Simulation summary

* Rh2Pt7 (space group P-31m): GGA-PBEsol elastic stiffness constant C33 431.1 GPa, elastic stiffness constant C44 88.71 GPa, Poisson's ratio (Hill) 0.359, longitudinal sound velocity vl (polycrystalline) 4.559 km s⁻¹, vt (polycrystal) 2.135 km s⁻¹, Debye temperature from elastic wave velocities 292.2 K
* Hg2ZnSTe2 (space group I-4m2): GGA-PBEsol (remark: without LO-TO splitting) highest Γ-point phonon frequency 226 cm^-1
* niobium vanadium nitride NbVN2 (space group Pmm2): SevenNet-0 (machine-learned potential) (remark: without LO-TO splitting) highest Γ-point phonon frequency 530 cm^-1
* W3MoS8 (space group Imm2): LDA orientationally averaged effective hole mass (harmonic average) 0.693 m_e